* GaSr2Te4 (space group P2_1/m, monoclinic): r2SCAN E_f -1.2 eV/atom
* Sr3Ta2O7 (space group I4/mmm): r2SCAN lattice parameter a 4.015 Å, lattice parameter c 20.75 Å
* Zn3Pd (space group I4/mmm, tetragonal), (100) face, 9.4 Å thin film: optB88-vdW (remark: doubtful) electronic DOS in a window of about ±0.2 eV centered on the Fermi energy 0.239 states/eV per atom
* Al4Ga3Ba2Ge (space group P-4m2, tetragonal): r2SCAN lattice parameter a 4.582 Å, lattice parameter c 10.83 Å
* Ti3NbO8 (space group Pmm2, orthorhombic), F_O defect (site 2 of 6), substitution level 1/16: HSE06 (remark: doubtful: it includes the strain energy of another functional's geometry) ΔE_sub 0.8 eV
* B19 IrW, (001) face, 14.4 Å thin film: r2SCAN surface energy 2.7 J/m2
* double perovskite NbInSr2O6 (space group P2_1/c, monoclinic), Zr_Nb defect, substitution level 1/4: SOGGA (remark: doubtful: the moment doesn't fit the electron count, so bands are partly filled on this k-mesh) net μ_spin per cell 0.867 μ_B, maximum spin magnetic moment on a single atom 0.073 μ_B
* Co (space group Fm-3m), (111) surface, 10.0 Å film: MEAM (force field) surface energy 1.9 J/m2; vs observed: Co (Fm-3m): mean surface energy = 2.282 J/m² (high temperature, near melting point)
* ZnO (space group R3m), (11-20) surface, 8.1 Å film: Tersoff (force field) surface energy 0.6 J/m2
* MoMgN2 (space group P6_3/mmc, hexagonal), Mn_Mg defect, 5.56% Mn-doped: r2SCAN+rVV10 net μ_spin per cell 5 μ_B, maximum spin magnetic moment on a single atom 4.097 μ_B
* CoSc2P (space group Amm2, orthorhombic): SevenNet-0 (machine-learned potential) volume per atom 17 Å^3/atom
* PbZr2C MAX phase, Zr_Pb^{0} defect, 32-site supercell, all Δμ = 0 relative to the elemental phases: HSE06 (remark: doubtful: it includes the strain energy of another functional's geometry) defect formation energy 1.6 eV